Computed values

Compound; Case; Theory; Remark; Result
interstitial H near the Al2O3/GaN(0001) interface; in GaN, 1.3 Å from the Ga-face GaN(0001)/Al2O3 interface (no. 1), bonded to 1 N for q = +1 and 1 Ga for q = -1; HSE; "one site in one model; a metastable level; the H stays a proton, with its electrons on the stack's own atoms; this method missed its lab check; includes rebonding"; "defect transition level above the valence band of GaN for charge 0 → +1, without lattice relaxation after the transition 1.62 eV; reorganisation energy released in charge state +1 after vertical charge transition from 0 1.44 eV; ΔQ between the relaxed geometries of charge states +1 and 0 10.0 amu^½ Å"
N vacancy close to the GaN(1-100)/SiO2 interface; depth in GaN = 0.6 Å relative to interface 2, first-shell neighbours 3×Ga, 1×Si; HSE; "one site in one model; a metastable level; the defect moves or rebonds away from this site; includes a wider rearrangement of the stack; not converged with the cell's size; this method missed its lab check; includes rebonding"; "defect transition level above the valence band of GaN for charge +3 → +2, without lattice relaxation after the transition 3.13 eV; reorganisation energy released in charge state +2 after vertical charge transition from +3 1.52 eV; defect transition level above the valence band of GaN for charge +2 → +3, without lattice relaxation after the transition 0.21 eV; reorganisation energy released in charge state +3 after vertical charge transition from +2 1.40 eV; ΔQ between the relaxed geometries of charge states +3 and +2 9.6 amu^½ Å"
V_N near the Al0.5Ga0.5N/GaN(0001) interface, with the Al0.5Ga0.5N pseudomorphic; 1.0 Å deep in Al0.5Ga0.5N, from interface 1 (Ga-polar (0001) GaN against Al0.5Ga0.5N), coordinated by 1 Al and 3 Ga; HSE; "one site in one model; one charge is only metastable; this method missed its lab check"; "defect transition level above the valence band of GaN for charge 0 → -1, without lattice relaxation after the transition 4.00 eV; reorganisation energy released in charge state -1 after vertical charge transition from 0 0.70 eV; defect transition level above the valence band of GaN for charge -1 → 0, without lattice relaxation after the transition 2.54 eV; reorganisation energy released in charge state 0 after vertical charge transition from -1 0.76 eV; ΔQ between the relaxed geometries of charge states 0 and -1 2.7 amu^½ Å"
near-interface V_N, Si3N4 on the polar faces of GaN; GaN side of interface 2, the N-face (000-1) of GaN facing Si3N4, 3.3 Å in, 4 Ga neighbours; HSE; "one site in one model; this method missed its lab check"; "defect transition level above the valence band of GaN for charge +1 → 0, without lattice relaxation after the transition 3.70 eV; reorganisation energy released in charge state 0 after vertical charge transition from +1 0.80 eV; defect transition level above the valence band of GaN for charge 0 → +1, without lattice relaxation after the transition 2.10 eV; reorganisation energy released in charge state +1 after vertical charge transition from 0 0.81 eV; ΔQ between the relaxed geometries of charge states +1 and 0 3.8 amu^½ Å"
dangling bond of N3≡Ga• type near the GaN(0001)/Al2SiO5 interface; 0.8 Å inside GaN from interface 1, Al2SiO5/GaN on the (0001) Ga face; HSE; "one site in one model; one charge is only metastable; this method failed its lab check on Si and SiC"; "defect transition level above the valence band of GaN for charge -1 → 0, without lattice relaxation after the transition 2.57 eV; reorganisation energy released in charge state 0 after vertical charge transition from -1 0.96 eV; ΔQ between the relaxed geometries of charge states 0 and -1 3.0 amu^½ Å"
interstitial hydrogen close to the interface between pseudomorphic Al0.25Ga0.75N and GaN(0001); 5.0 Å into the Al0.25Ga0.75N from interface 1, the Ga face, (0001), of GaN against Al0.25Ga0.75N, bonded to 1 Ga + 1 N at charge +1, bonded to 1 Al + 2 Ga at charge -1; HSE; "one site in one model; a metastable level; this method missed its lab check"; "defect transition level above the valence band of GaN for charge 0 → -1, without lattice relaxation after the transition 3.12 eV; reorganisation energy released in charge state -1 after vertical charge transition from 0 1.15 eV; defect transition level above the valence band of GaN for charge -1 → 0, without lattice relaxation after the transition 1.01 eV; reorganisation energy released in charge state 0 after vertical charge transition from -1 0.96 eV; ΔQ between the relaxed geometries of charge states 0 and -1 2.0 amu^½ Å"